Q: What does r2SCAN+rVV10, harmonic give for Nb1 Ru1 Sb1 (F4̄3m)?
A: The r2SCAN+vdW rms vibrational amplitude of Sb per Cartesian direction at 298 K is 0.0621 Å.